Computed values

## Ba₂LaTaO₆ (#148), under uniaxial strain of -2.25% in the [0001] direction
HSE06@PBE results
calculated Eg^dir: 5.430 eV